DFT results

With DFT (r2SCAN), we obtain for Ba2CaHf2ZrO9 [Amm2] (remark: doubtful: it includes the strain energy of another functional's geometry) a mixing enthalpy with respect to Amm2 Ba₂CaHf₃O₉ and Amm2 Ba₂CaZr₃O₉ of 0.962 meV per atom.